First-principles data

C₇H₈N₂O₈ [P1̄, No. 2] | r2SCAN+rVV10 shifted to the HSE06 gap | lowest photon energy with direct absorption coefficient α_dir ≥ 1 μm⁻¹ 4.24 eV | computed offset of the absorption onset above the band gap 0.22 eV | lowest photon energy with direct absorption coefficient α_dir ≥ 10 μm⁻¹ 4.46 eV | direct absorption coefficient at 589 nm 0.00 per μm | maximum theoretical PV efficiency for a 0.5-micrometer-thick absorber (direct absorption only) 0.0 %
La₃Ni₂Ru₄ [P1̄, No. 2] | r2SCAN | plasma energy 2.67 eV | rms band velocity at the Fermi level 2.70 ×10⁵ m/s | ρ·λ 20.5 ×10⁻¹⁶ Ω m² | minimum plasma energy ħω_p 1.52 eV | plasma frequency along the direction where it is highest 3.52 eV | ρλ product along the best axis 12.9 ×10⁻¹⁶ Ω m²